[r2SCAN+rVV10] a-SiO2 with an OH site density of 4.1 sites/nm², NH3 adsorbed on a full inhibitor layer of acetic acid (bound by AcOH + OH* → C2H3O2* + H2O; 3.4 per nm²), 1.45 nm² cell (remark: one patch of a glass that a learned potential made; the slab has a lower form): shortest distance from the molecule's N to the surface's H = 1.63 Å, shortest distance from the molecule's H to the surface's O = 2.08 Å, net Bader charge of the adsorbed molecule = 0.07 e